Computed values

| Crystal | Space group | Functional | Result |
|---|---|---|---|
| orthorhombic GeAsS | Pnna | r²SCAN+rVV10 shifted to the HSE06 gap | refractive index n along [100] at λ = 589 nm 3.15; refractive index at 589 nm for light polarized along b 3.20; index of refraction along c at a wavelength of 589 nm 3.07 |
| SrCaPtAl | R3m | r²SCAN+rVV10 | density of states at the Fermi level with spin-orbit coupling 0.76 per eV per atom |
| NaInPu2Cl8 | P2/m | r²SCAN+U | sodium electric field gradient (Vzz) 0.90 ×10²¹ V/m²; ηQ(Na) 0.27; magnitude of the Na quadrupole coupling constant 2.27 MHz; highest nuclear quadrupole resonance frequency of sodium 1.15 MHz; indium electric field gradient (Vzz) 3.75 ×10²¹ V/m²; ηQ(In) 0.58 |
| tetragonal In5LaCa4 | P4/mmm | DFT (r2SCAN) | average volume per atom 28.8 Å3/atom |
| tetragonal Ir5Ti4Y | P4/mmm | DFT (r2SCAN) | density of states at the Fermi level 0.81 per eV per atom |
| KAg(NO3)2 | P21/c | DFT (r2SCAN) | potassium electric field gradient (Vzz) 1.24 ×10²¹ V/m²; ηQ(K) 0.55; magnitude of the K quadrupole coupling constant 1.80 MHz; highest nuclear quadrupole resonance frequency of potassium 0.945 MHz; silver electric field gradient (Vzz) -5.40 ×10²¹ V/m²; ηQ(Ag) 0.92 |
| tetragonal AgMg4Ba5 | P4/mmm | DFT (r2SCAN) | real part ε1 of the complex permittivity for 633 nm light 0.79; ε2 at 633 nm 11 |
| triclinic MoNb2Ti4 | P-1 | DFT (r2SCAN) | plasma frequency ωp 3.78 eV; r.m.s. Fermi speed 2.85 ×10⁵ m/s; electrical resistivity times electron MFP 10.7 ×10⁻¹⁶ Ω m²; minimum plasma energy ħω_p 3.19 eV; largest intraband plasma frequency 4.17 eV; best-axis ρλ 8.69 ×10⁻¹⁶ Ω m² |